Simulation summary

formula	system	theory	remark	result
the reaction SiH3CH3* → SiH2CH3* + H* on Ru/Si-terminated CsCl-type RuSi(110) precovered with 14.4 Si per nm²	0.97 nm² cell	rev-vdW-DF2	not checked against measurements; the surface itself rearranges	reaction energy with each species adsorbed separately -0.38 eV
reaction Ir(hfac)(CO)* → Ir(hfac)* + CO* on Ir(100)	hfac: hexafluoroacetylacetonate	optB88-vdW//rev-vdW-DF2	this method puts whole depositions too far uphill; a bond is so stretched that an adsorbate may be little more than its pieces	reaction energy with each species adsorbed separately 0.02 eV
the reaction SiF2* → SiF* + F* on Si-terminated ZrSi2(021) (axes c < a < b)	-	optB88-vdW//rev-vdW-DF2	not checked against measurements	reaction energy with each species adsorbed separately -0.18 eV
SiI$_3$OCH(CH$_3$)$_2$(ads) → SiI$_2$OCH(CH$_3$)$_2$(ads) + I(ads) on Ti$_5$Si$_3$(0001) with mixed Si/Ti termination	-	RPBE//rev-vdW-DF2	not checked against measurements; the program warned about an electronic state; an adsorbate has partly split	reaction energy with each species adsorbed separately -2.24 eV
5-fold site of α-AlF$_3$(01$\bar{1}$2)	ligand transfer F* + HBr → Br* + HF, which hands Br to a top Al atom (originally bonded to 5 F), simulation cell with a 1.92 nm² cross-section parallel to the surface	rev-vdW-DF2//r2SCAN+rVV10	not checked against measurements; the ligand ends on another atom	reaction energy from the most stable bound state found to the separated products 1.44 eV
reaction Ru(chd)(CO)$_3$* → Ru(CO)$_3$* + chd* on Ru(10$\bar{1}$5)	chd: 1,3-cyclohexadiene	r2SCAN+rVV10//rev-vdW-DF2	this method puts whole depositions too far uphill	reaction energy with each species adsorbed separately -1.43 eV
bare monoclinic WO3(001)	etch step *OH + *OH → *O + H2O(g) (H2O forming from OH and a neighbouring OH; once the site has reacted with 2 HCl), 1.08 nm² cell	rev-vdW-DF2//r2SCAN+rVV10	not checked against measurements; other bonds change too; the initial surface may have a lower form	reaction energy to the separated products, at the best site found 0.46 eV
reaction NH* + O* → OH* + N* on Si-terminated CoSi2(111) precovered with 5.4 SiCl per nm²	1.12 nm² of surface per periodic cell	optB88-vdW//rev-vdW-DF2	not checked against measurements; the surface itself rearranges; the products may have a lower form, or attract	reaction energy with each species adsorbed separately 0.50 eV
formation of adsorbed Cp and SiI$_3$ from adsorbed cyclo[CH(SiI$_3$)CHCHCHCH] on silicon-terminated C49-TiSi$_2$(021) (axis convention a < c < b)	-	r2SCAN+rVV10//rev-vdW-DF2	not checked against measurements; the surface itself rearranges; an adsorbate has partly split	reaction energy with each species adsorbed separately -0.55 eV
α-cristobalite SiO$_2$(101) at a hydroxyl coverage of 4.9 nm⁻² (one OH per silanol Si)	reaction In-O-H* + ZnEt2 → In-O-ZnEt* + C2H6 (next cycle's ligand exchange; following O-H* + InMe3 → O-InMe2* + CH4 and then O-InMe2* + H2O → O-InMe(OH)* + CH4 and then O-InMe(OH)* + H2O → O-In(OH)2* + CH4; the grafted In is bonded to one O and one OH of the surface), calculated in a cell of 1.63 square nanometers	r2SCAN+rVV10	not checked against measurements; other bonds change too; the starting surface has a lower form	final-state energy with the by-product desorbed, referenced to the isolated reactants -1.50 eV; ΔE$_{rxn}$ from separated reactants to products still adsorbed on the surface -1.69 eV; desorption energy of the gas-phase product 0.20 eV
reaction Cu(acac)2* → Cu(CH3C(O)CHC(CH2)O)(acac)* + H* on Al-terminated θ-CuAl2(001)	acac: acetylacetonate	optB88-vdW//rev-vdW-DF2	this method puts whole depositions too far uphill; the surface itself rearranges; a bond is so stretched that an adsorbate may be little more than its pieces	reaction energy with each species adsorbed separately -0.65 eV
the reaction CH2CHCH* → CHCHCH* + H* on Rh(100)	-	optB88-vdW//rev-vdW-DF2	not checked against measurements	reaction energy with each species adsorbed separately -0.22 eV